| crystal | space group | case | method | remark | result |
|---|---|---|---|---|---|
| VTaH | #43 | (010)-oriented surface, 9.1 Å slab | r²SCAN+rVV10 | - | N(E) within ~0.2 eV of E$_{F}$ 0.634 states/eV per atom |
| ordered In$_{0.25}$Al$_{0.25}$Ga$_{0.5}$P | #8 | (010)-oriented surface, 4.0 Å slab | GGA-PBEsol | - | calculated minimum direct energy gap 2.108 eV |
| Pb$_{3}$Se$_{2}$Te | #71 | neutral Se on the Pb site (Se$_{\mathrm{Pb}}$) (site 1 of 2), vs. pure elements, 30 atoms/cell | r²SCAN | doubtful | defect formation energy 1.95 eV |
| Cd$_{3}$Se$_{2}$Te | #156 | (11$\bar{2}$0)-oriented surface, 4.5 Å slab | LDA | - | E$_{vac}$ − E$_{VBM}$ 5.83 eV |